Si-doped stepped Rh(211) (one substitutional dopant in the top plane) / rev-vdW-DF2 (remark: this method missed its lab check on pure metals) / substitution energy (Si taken from solid Si, Rh returned to solid Rh) -2.26 eV / segregation energy (from the like site 4.5 Å deep, negative if this site is favored) -1.16 eV
single tantalum atom substituted into the niobium lattice 4.6 Å beneath the (110) face / rev-vdW-DF2 (remark: this method missed its lab check on pure metals) / substitution energy (Ta taken from solid Ta, Nb returned to solid Nb) -0.02 eV
substitutional Zr at the Cu site 1.0 Å below the Al-terminated θ-CuAl$_{2}$(001) surface, relaxed Zr position: off-site / r2SCAN+rVV10 on rescaled rev-vdW-DF2 geometries (remark: the same calculation in rev-vdW-DF2 missed its lab check on pure metals; a whole plane shifted sideways, so it may depend on the slab's size) / substitution energy (Zr taken from solid Zr, Cu returned to solid Cu) 0.46 eV
molybdenum incorporated at one Si lattice site 1.9 Å beneath the NbSi$_{2}$(10-12) surface (Si-terminated) / rev-vdW-DF2 (remark: this method missed its lab check on pure metals) / substitution energy (Mo taken from solid Mo, Si returned to solid Si) 1.80 eV / segregation energy (from the like site 4.1 Å deep, negative if this site is favored) -0.42 eV
F in place of one Ni atom 2.1 Å below the Al/Ni-terminated NiAl(110) surface / RPBE on rescaled rev-vdW-DF2 geometries (remark: the same calculation in rev-vdW-DF2 missed its lab check on pure metals) / substitution energy (F taken from gaseous HF minus ½ H2, Ni returned to ferromagnetic solid Ni) 2.03 eV / segregation energy (from the like site 4.2 Å deep, negative if this site is favored) -0.06 eV
single silver atom substituted into the copper lattice 3.7 Å beneath the (110) face / BEEF-vdW on rescaled rev-vdW-DF2 geometries (remark: the same calculation in rev-vdW-DF2 missed its lab check on pure metals) / substitution energy (Ag taken from solid Ag, Cu returned to solid Cu) 0.44 eV
one Sb atom filling a single Al vacancy in the top atomic layer of the Al-terminated (100) facet of RuAl / BEEF-vdW on rescaled rev-vdW-DF2 geometries (remark: the same calculation in rev-vdW-DF2 missed its lab check on pure metals) / substitution energy (Sb taken from gaseous SbH3 minus 3/2 H2, Al returned to solid Al) -1.34 eV / segregation energy (from the like site 5.8 Å deep, negative if this site is favored) -1.06 eV
Ir in place of one Si atom in the top plane of the Si-terminated C54-TiSi2(111) surface, axes a < b < c / RPBE on rescaled rev-vdW-DF2 geometries (remark: the same calculation in rev-vdW-DF2 missed its lab check on pure metals; the clean surface is partly reconstructed) / substitution energy (Ir taken from solid Ir, Si returned to solid Si) 0.54 eV / segregation energy (from the like site 4.4 Å deep, negative if this site is favored) 0.10 eV
substitutional phosphorus impurity on a host site 0.7 Å below the stepped (321) face of molybdenum / BEEF-vdW on rescaled rev-vdW-DF2 geometries (remark: the same calculation in rev-vdW-DF2 missed its lab check on pure metals) / substitution energy (P taken from gaseous PH3 minus 3/2 H2, Mo returned to solid Mo) -1.77 eV / segregation energy (from the like site 4.0 Å deep, negative if this site is favored) -1.83 eV
S_Si defect 0.6 Å beneath the Ni-terminated (100) surface of δ-Ni$_{2}$Si, shortest axis b, longest axis c, sulfur relaxes out of the lattice site / BEEF-vdW on rescaled rev-vdW-DF2 geometries (remark: the same calculation in rev-vdW-DF2 missed its lab check on pure metals; the clean slab may be magnetic) / substitution energy (S taken from gaseous H2S minus H2, Si returned to solid Si) -0.45 eV
single titanium atom substituted into the tungsten lattice 4.4 Å beneath the (110) face / RPBE on rescaled rev-vdW-DF2 geometries (remark: the same calculation in rev-vdW-DF2 missed its lab check on pure metals) / substitution energy (Ti taken from solid Ti, W returned to solid W) -0.79 eV
Ge in place of one Zr atom 4.6 Å below the Si-terminated ZrSi2(021) surface, axes c < a < b / BEEF-vdW on rescaled rev-vdW-DF2 geometries (remark: the same calculation in rev-vdW-DF2 missed its lab check on pure metals; metastable, as a structure with a displaced host atom lies lower) / substitution energy (Ge taken from solid Ge, Zr returned to solid Zr) 4.61 eV
Mg in place of one Al atom 4.0 Å below the Al-terminated Al3Ti(110) surface / r2SCAN+rVV10 on rescaled rev-vdW-DF2 geometries (remark: the same calculation in rev-vdW-DF2 missed its lab check on pure metals) / substitution energy (Mg taken from solid Mg, Al returned to solid Al) 1.12 eV
substitutional nitrogen impurity on a host site 4.6 Å below the stepped (211) face of iridium, relaxed N position: off-site / rev-vdW-DF2 (remark: this method missed its lab check on pure metals) / substitution energy (N taken from gaseous NH3 minus 3/2 H2, Ir returned to solid Ir) 4.52 eV
one Mg atom filling a single Si vacancy in the top atomic layer of the Si-terminated (111) facet of NiSi$_{2}$ / BEEF-vdW on rescaled rev-vdW-DF2 geometries (remark: the same calculation in rev-vdW-DF2 missed its lab check on pure metals) / substitution energy (Mg taken from solid Mg, Si returned to solid Si) -0.42 eV / segregation energy (from the like site 4.6 Å deep, negative if this site is favored) -0.10 eV
boron incorporated at one Si lattice site 1.9 Å beneath the PtSi(011) surface (Si-terminated), axes chosen so that b < a < c / BEEF-vdW on rescaled rev-vdW-DF2 geometries (remark: the same calculation in rev-vdW-DF2 missed its lab check on pure metals) / substitution energy (B taken from gaseous BH3 minus 3/2 H2, Si returned to solid Si) 0.39 eV / segregation energy (from the like site 5.1 Å deep, negative if this site is favored) -0.10 eV
bromine incorporated at one Si lattice site 2.7 Å beneath the IrSi(011) surface (Si-terminated), axes chosen so that b < a < c / BEEF-vdW on rescaled rev-vdW-DF2 geometries (remark: the same calculation in rev-vdW-DF2 missed its lab check on pure metals; a whole plane shifted sideways, so it may depend on the slab's size) / substitution energy (Br taken from gaseous HBr minus ½ H2, Si returned to solid Si) 4.71 eV
Ni in place of one Ru atom 4.2 Å below the Ru/Si-terminated CsCl-type RuSi(110) surface / RPBE on rescaled rev-vdW-DF2 geometries (remark: the same calculation in rev-vdW-DF2 missed its lab check on pure metals) / substitution energy (Ni taken from ferromagnetic solid Ni, Ru returned to solid Ru) 1.02 eV
Pt_Ta defect 4.0 Å beneath the Al-terminated (110) surface of Al$_{3}$Ta / r2SCAN+rVV10 on rescaled rev-vdW-DF2 geometries (remark: the same calculation in rev-vdW-DF2 missed its lab check on pure metals) / substitution energy (Pt taken from solid Pt, Ta returned to solid Ta) -0.05 eV
Zr_Co defect 0.7 Å beneath the Si-terminated (111) surface of CoSi$_{2}$ / r2SCAN+rVV10 on rescaled rev-vdW-DF2 geometries (remark: the same calculation in rev-vdW-DF2 missed its lab check on pure metals; the thin clean slab is slightly more stable with its upper planes slid) / substitution energy (Zr taken from solid Zr, Co returned to ferromagnetic solid Co) 0.69 eV
single oxygen atom substituted into the ruthenium lattice 4.4 Å beneath the (10-11) face, relaxed O position: off-site / r2SCAN+rVV10 on rescaled rev-vdW-DF2 geometries (remark: the same calculation in rev-vdW-DF2 missed its lab check on pure metals) / substitution energy (O taken from gaseous H2O minus H2, Ru returned to solid Ru) 3.87 eV
C in place of one W atom 1.2 Å below the Si-terminated tetragonal WSi2(112) surface, C relaxes off the site / RPBE on rescaled rev-vdW-DF2 geometries (remark: the same calculation in rev-vdW-DF2 missed its lab check on pure metals; a host atom moved far off its site; metastable, as a structure with a displaced host atom lies lower) / substitution energy (C taken from gaseous CH4 minus 2 H2, W returned to solid W) 4.98 eV
B in place of one Ta atom 4.2 Å below the Si-terminated TaSi2(10-12) surface, B relaxes off the site / r2SCAN+rVV10 on rescaled rev-vdW-DF2 geometries (remark: the same calculation in rev-vdW-DF2 missed its lab check on pure metals; metastable, as the impurity lies lower away from the site) / substitution energy (B taken from gaseous BH3 minus 3/2 H2, Ta returned to solid Ta) 4.08 eV
boron replacing one molybdenum atom 2.4 Å beneath the silicon-terminated (10-11) face of hexagonal MoSi$_{2}$, relaxed B position: off-site / r2SCAN+rVV10 on rescaled rev-vdW-DF2 geometries (remark: the same calculation in rev-vdW-DF2 missed its lab check on pure metals; metastable, as the impurity lies lower away from the site) / substitution energy (B taken from gaseous BH3 minus 3/2 H2, Mo returned to solid Mo) 3.12 eV